Formula  Case  Functional  Remark  Bader charge on the attacked C atom [e]  Bader charge on the other C of the double bond [e]  q_Bader(Br of the molecule) [e]  Partial charge (Bader) on the transferred H [e]
hydrogenated amorphous carbon with 36 atomic percent hydrogen (simulated as C96H54)  reaction C=C + HBr → C(Br)-CH of one molecule with one C=C bond, at one 1.34 Å bond picked for a low transition state, with the attacked C bonded to 3 C, and the double bond's other C to 1 H and 2 C at angles of 119° and 126° to the bond, with the molecule beside it, before it reacts  r2SCAN+rVV10  the glass is a bond-switching model  -0.14  0.02  -0.16  0.15